Calculated properties

Compound & Case & Theory & Remark & Result \\
\hline
gaseous WO2 & 10 Pa in 100 Pa of N2 & unimolecular rate theory on ωB97M(2)//PBE0-D3(BJ) & the same calculation in ωB97M-V missed its lab check on main-group rates; spin-orbit coupling is treated only roughly; a ground state's spin is unsure & log10 of an upper bound on the total one-step unimolecular decomposition rate in s⁻¹ (100 °C) -82.9; log10 of an upper bound on the total one-step unimolecular decomposition rate in s⁻¹ (200 °C) -63.3; log10 of an upper bound on the total one-step unimolecular decomposition rate in s⁻¹ (300 °C) -50.6; log10 of an upper bound on the total one-step unimolecular decomposition rate in s⁻¹ (400 °C) -41.6 \\
gaseous Ir(EtCp)(chd) & 10 Pa in 100 Pa of N2, chd: 1,3-cyclohexadiene & unimolecular rate theory on ωB97M(2)//PBE0-D3(BJ) & the same calculation in ωB97M-V missed its lab check on main-group rates; faster routes may be missing & log10 of an upper bound on the total one-step unimolecular decomposition rate in s⁻¹ (100 °C) -29.4; log10 of an upper bound on the total one-step unimolecular decomposition rate in s⁻¹ (200 °C) -19.1; log10 of an upper bound on the total one-step unimolecular decomposition rate in s⁻¹ (300 °C) -12.3; log10 of an upper bound on the total one-step unimolecular decomposition rate in s⁻¹ (400 °C) -7.6; temperature at which an upper bound on the total one-step unimolecular decomposition rate reaches 0.01 s⁻¹ 575 °C \\